Task: estimate the r²SCAN result for Pd$_3$Rh (space group Pm-3m) (on the lattice of Pd3Ag).
Answer: room-temperature resistivity 11.6 μΩ·cm

In the lab, Ta0.2W0.8 (alloy, Im-3m) shows a resistivity of 10.5 μΩ cm (polycrystal, powder metallurgy, read from smoothed curve).
Q: What does r²SCAN give for TaW$_4$ (space group I4/mmm)?
A: The room-temperature resistivity is 4.7 μΩ·cm.